{"formula": "TiNb3Re2B4", "sg": "Amm2", "case": "(113) surface", "xc": "DFT-LDA", "surface energy [J m⁻²]": 3.66}
{"formula": "Cu2ZnSiO4(001)", "sg": "No. 122", "xc": "r2SCAN meta-GGA", "surface energy [J m⁻²]": 1.21}